DFT results

* amorphous HfO2 between TaN(001) electrodes with 4.8 more O per nm², model's only Ta atom bonded to four N and two O in the electrode in a stack: PBEsol on r2SCAN geometries (remark: atoms' shifts narrowly missed their lab check; one small model of the interface; the stack has a lower, rebuilt form) initial-state Ta 4f binding-energy shift (relative to the mean line inside the electrode) 1.02 eV